Computed values

a-SiO₂ of ordinary density, built by bond switching, containing one interstitial Co atom, q = -1, midgap Fermi level, mean over the most stable site in each supercell by r2SCAN meta-GGA (remark: not checked against measurements; the glass is a bond-switching model) -> E_sol vs. bulk Co 4.90 eV, solution energy relative to a free cobalt atom 0.28 eV
NbB2 [P6/mmm], Zn on B's site by r2SCAN meta-GGA (remark: not checked against measurements; the ideal crystal is unstable in this method) -> Zn impurity formation energy, referenced to bulk Zn and bulk B 2.61 eV